First-principles data

[DFT (PBE)] WTaTe4, ultrathin sheet: density of states within about 0.2 eV of the Fermi energy = 0.663 states/eV per atom
[PBE+D3(BJ)] monoclinic indium monoselenide [#12]: conduction-band effective mass = 0.22 mₑ; vs experiment: InSe (phase not stated): electron mass 0.143 m_e
[HSEsol] tin dioxide [#61], using the TiO2 cell parameters: computed smallest direct gap = 3.043 eV; vs experiment: unstrained SnO2 (rutile, P42/mnm): band gap 3.5 eV
[DFT (PBEsol)] InCu2ScO4 [#12], biaxially strained by -4.5% in the (010) plane, cell otherwise fixed: conduction-band effective mass = 0.53 mₑ